Simulation summary

ordered W0.5Mo0.5N (space group Pmm2) by DFT-PBEsol -> volume 10.0 Å³ per atom